Calculated properties

Calculations on Li3Mg2TaO6 (space group Fddd) with r2SCANh yield a calculated smallest direct band-gap energy Eg,dir of 5.86 eV, a calculated Eg^SOC of 5.82 eV, a density of 5.14 g/cm³ and an E_hull (compound itself excluded from the hull) of 8 meV atom⁻¹.
Calculations on rhombohedral Ca1 Cu1 Lu1 S3 (space group R3m, no. 160) with HSEsol yield a calculated smallest direct band-gap energy Eg,dir of 2.80 eV, a density of 5.12 g/cm³ and an E_hull (compound itself excluded from the hull) of 37 meV atom⁻¹.
Calculations on Mg2CoH5 (space group I4mm) with HSE06 yield a calculated smallest direct band-gap energy Eg,dir of 2.65 eV.
With PBE, we obtain for Na5IO6 (space group C2/m) a calculated smallest direct band-gap energy Eg,dir of 2.07 eV.
With HSE06, we obtain for orthorhombic rubidium lead trifluoride (space group Pnma, no. 62) a calculated smallest direct band-gap energy Eg,dir of 4.58 eV.
With HSE06, we obtain for monoclinic Ga2 Hg1 O2 Se2 (space group P2_1, no. 4) a calculated smallest direct band-gap energy Eg,dir of 1.72 eV.
With HSE06, we obtain for monoclinic Ag2 Li1 O4 V1 (space group Pc, no. 7) a calculated smallest direct band-gap energy Eg,dir of 3.24 eV.
Calculations on monoclinic Lu2 O5 V1 (space group C2/m, no. 12) with r2SCAN yield a calculated smallest direct band-gap energy Eg,dir of 0.99 eV.